First-principles data

compound; space group; case; functional; result
MgO; Fm-3m; -0.5% biaxial strain in the (001) plane; PBE+D3(BJ); "strain energy 0.496 meV atom⁻¹; avg. in-plane stress (+ = tension) -1.821 GPa"
ordered Mg0.5Zn0.5O; P4/mmm; +2.4% biaxial strain in the (001) plane, other dimensions held; PET-OMat-S (machine-learned potential); "strain energy 11.37 meV atom⁻¹; avg. in-plane stress (+ = tension) 7.262 GPa"
beryllium zinc selenide BeZnSe2; R3m; +0.5% biaxial strain in the (0001) plane; PET-OMAD-S (machine-learned potential); "strain energy 0.442 meV atom⁻¹; avg. in-plane stress (+ = tension) 0.718 GPa"
alpha-GeTe; R3m; +2.4% biaxial strain in the (0001) plane; PET-OMAD-S (machine-learned potential); "strain energy 6.602 meV atom⁻¹; avg. in-plane stress (+ = tension) 1.649 GPa"
clausthalite (lead selenide); -; -1% uniaxial strain along [001]; PBE; "strain energy 1.186 meV atom⁻¹; uniaxial stress (tension positive) -1.234 GPa"
Au2S (gold(I) sulfide); Pn-3m; +1% biaxial strain in the (001) plane; PBEsol; "strain energy 0.238 meV atom⁻¹; avg. in-plane stress (+ = tension) 0.178 GPa"
cubic boron phosphide; -; +1% uniaxial strain along [111]; LDA; "strain energy 1.487 meV atom⁻¹; uniaxial stress (tension positive) 4.186 GPa"
sodium platinum hydride Na2PtH4; I4/mmm; +1% biaxial strain in the (001) plane; r2SCAN; "strain energy 0.483 meV atom⁻¹; avg. in-plane stress (+ = tension) 0.620 GPa"
tin silicide SnSi5; I-4m2; -1.5% biaxial strain in the (001) plane; PET-MAD-S 1.6 (machine-learned potential); "strain energy 4.112 meV atom⁻¹; avg. in-plane stress (+ = tension) -2.001 GPa"
lithium carbide LiC; Immm; +1.6% biaxial strain in the (001) plane, other dimensions held; LDA; "strain energy 1.620 meV atom⁻¹; avg. in-plane stress (+ = tension) 2.213 GPa"
rock-salt barium selenide; Fm-3m; -2% uniaxial strain along [111]; PET-OMat-S (machine-learned potential); "strain energy 1.855 meV atom⁻¹; uniaxial stress (tension positive) -0.770 GPa"
antifluorite rubidium telluride; Fm-3m; -1% uniaxial strain along [001]; LDA; "strain energy 0.331 meV atom⁻¹; uniaxial stress (tension positive) -0.162 GPa"